Computed values

HISS gives a Be_i center in Si-I (N↑ − N↓ equivalent to 1 μB at q = +1 and 0 μB at q = 0, higher-lying local minimum at q = 0) (remark: such values missed their lab check) a lattice relaxation energy in charge state +1, starting from the relaxed structure of charge state 0 of 0.05 eV, a Huang–Rhys factor on the q = +1 potential energy surface, starting from the q = 0 structure of 2.0, an effective mode energy in charge state +1, one-dimensional +1/0 configuration coordinate of 27 meV, a lattice relaxation energy in charge state 0, starting from the relaxed structure of charge state +1 of 0.05 eV, a Huang–Rhys factor on the q = 0 potential energy surface, starting from the q = +1 structure of 1.8 and an effective mode energy in charge state 0, one-dimensional +1/0 configuration coordinate of 25 meV.

HSE06 on r2SCAN geometries (VASP) gives interstitial H at the quadruple Shockley stacking fault (4,4) on (0001) in SiC (P63mc) (4H polytype, Zhdanov numbers counted towards the Si face, charge +1, relative to its lowest site in the bulk on the polar fault's lower-energy side) (remark: not checked against measurements; a relaxation didn't converge; uncertain by about 0.01 eV from the potential step across the fault) a site energy E_site for a position adjacent to 1 C and offset 0.8 Å from the middle of the fault toward the cation-polar face of 0.139 eV and a site energy at 4.7 Å from the fault center toward the anion face, next to 1 C of 0.074 eV.